DFT results

MgPt2Zn2Ga2 (11-20) in #166 (thickness t = 6.5 Å) was studied in DFT (PBEsol), where its E_vac − EF equals 4.5 eV.
Pd3AgCu2 (10-10) in #164 (thickness t = 4.7 Å) was studied in DFT (r2SCAN), where its E_vac − EF equals 4.8 eV.
Within vdW-DF-C09, CaCo4In6 (0 0 1) in #121 (thickness t = 9.5 Å) is found to have an E_vac − EF of 4.2 eV.
A (11-20) film of SrAl (roughly 9 Å in thickness, outermost Al sites occupied by Sn) was studied in DFT (PBEsol), where its E_vac − EF equals 3.3 eV.
Within optB88-vdW, Sc2ZrZn (1 1 0) in #123 (thickness t = 9.0 Å) is found to have an E_vac − EF of 3.7 eV.
Within DFT-LDA, Pd7AlGe2 (1 0 0) in #139 (thickness t = 6.0 Å) is found to have an E_vac − EF of 4.9 eV.
Within r2SCAN+rVV10, V4W3Cr (1 1 0) in #123 (thickness t = 10.7 Å) is found to have an E_vac − EF of 5.0 eV.
Within r2SCAN+D3(BJ), TiWN2 (11-20) in #156 (thickness t = 6.1 Å) is found to have an E_vac − EF of 3.6 eV.
Within optPBE-vdW, the (110) surface of HfTiMoNi in P4mm (9.0 Å film) is found to have an E_vac − EF of 4.3 eV.
Within DFT (r2SCAN), the (11-20) surface of BaAuZnIn in R3m (11.4 Å film) is found to have an E_vac − EF of 3.1 eV.
Within vdW-DF3-opt2, MoRu6Al5 (0 0 1) in #71 (thickness t = 12.7 Å) is found to have an E_vac − EF of 4.9 eV.
The (11-20) surface of PtPd2Au in R-3m (11.1 Å film) was studied in HSE12s, where its E_vac − EF equals 4.9 eV.
honeycomb layered Na3SbCo2O6 (0 1 0) (thickness t = 13.6 Å) was studied in DFT (PBEsol), where its E_vac − EF equals 3.2 eV.
ZrCuSn (11-20) in #186 (thickness t = 8.8 Å) was studied in DFT (PBEsol), where its E_vac − EF equals 4.3 eV.
Within r2SCAN+rVV10, Y2Rh2Zn (1 0 0) in #15 (thickness t = 9.5 Å) is found to have an E_vac − EF of 3.4 eV.
Within r2SCAN+SOC, TaRh2 (0 0 1) in #62 (thickness t = 4.1 Å) is found to have an E_vac − EF of 4.2 eV.
Hf2CN (0 0 1) in #141 (thickness t = 9.1 Å) was studied in DFT (r2SCAN) (remark: doubtful), where its E_vac − EF equals 2.8 eV.
The (110) surface of TaOsSb in F-43m (8.7 Å film) was studied in DFT-LDA, where its E_vac − EF equals 4.6 eV.
Within DFT (PBEsol), Ni7Cu2 (11-20) in #162 (thickness t = 6.4 Å) is found to have an E_vac − EF of 4.9 eV.
The (110) surface of ZrPdAg in I4mm (9.8 Å film) was studied in rev-vdW-DF2, where its E_vac − EF equals 4.5 eV.
Within r2SCAN+D3(BJ), TiWCu (1 0 0) in #129 (thickness t = 7.8 Å) is found to have an E_vac − EF of 3.9 eV.
Within HISS, the (100) surface of ZrAu2 in I4/mmm (5.3 Å film) is found to have an E_vac − EF of 4.2 eV.
Within DFT (PBEsol), TiNbPdZn (1 1 0) in #99 (thickness t = 7.9 Å) is found to have an E_vac − EF of 4.2 eV.
Within DFT (r2SCAN), Zr2AuZn (1 1 0) in #123 (thickness t = 6.6 Å) is found to have an E_vac − EF of 3.8 eV.